Calculated properties

1. 4H-SiC [P63mc, hexagonal], F_i-S_C, 4H polytype, charge 0, spin 1/2, on the hexagonal site of C, about Cs symmetry, nucleus: C with 4 Si at 1.88 to 1.89 Å, 3.55 Å from the atom with the most spin, mean of 2 alike: r2SCAN on HSE06 geometries (remark: probably depends on the cell's size; in a test radical the isotropic part was over 25% off the all-electron value) A_iso(¹³C) 26.7 MHz, dipolar part of the ¹³C hyperfine interaction, (A∥ − A_iso)/2 0.14 MHz